Computed values

Crystal, Symmetry, Method, Mean atomic volume [A^3/atom]
Sc2WB6, "P6/mmm, #191", r²SCAN, 9.3
LaCmV2O8, "I-4m2, #119", r²SCAN, 14.7
HgI2Br8, "C2/m, #12", r2SCAN+rVV10, 35.4
DyMo6Se8, "R-3, #148", r²SCAN, 20.5
Th4SiPTe2, "P2/m, #10", r2SCAN+rVV10, 28.9
Ca5Ga2As, "I4/mcm, #140", r²SCAN, 27.6
Hf6NiBi2, "P-62m, #189", r²SCAN, 21.3
Rb2PdSnBr6, "Fm-3m, #225", r2SCAN+rVV10, 31.9
BaCuPuTe4, "P2_1/m, #11", r2SCAN+rVV10, 31.0
Ba2Ca3Pd2, C2/m, r²SCAN, 35.2
Ba4PuRu3O12, "R-3m, #166", r²SCAN, 14.5
C14H16MnN2O6, "P2_1/c, #14", r2SCAN+rVV10, 8.8